| Formula | System | Method | Remark | Net N growth per cycle (100 °C) [atoms/nm²] | Net Ta growth per cycle (100 °C) [atoms/nm²] | Net N growth per cycle (200 °C) [atoms/nm²] | Net Ta growth per cycle (200 °C) [atoms/nm²] | Net N growth per cycle (300 °C) [atoms/nm²] | Net Ta growth per cycle (300 °C) [atoms/nm²] |
|---|---|---|---|---|---|---|---|---|---|
| TaI5/N2H4 thermal ALD of TaN on N-terminated ε-TaN(10-11) | doses: 10 Pa for 2 s then 100 Pa for 10 s, with 5 s purges | a mean-field microkinetic model on r2SCAN+rVV10//rev-vdW-DF2 (worse than guessing on published processes) | this model missed its lab check; the model lacks some of a nitride's states, so a lack of growth may be false; no growth of TaN; that may be false, as this functional puts deposition too far uphill | 0.00 | 0.00 | 0.011 | 0.00 | 0.0062 | 0.00 |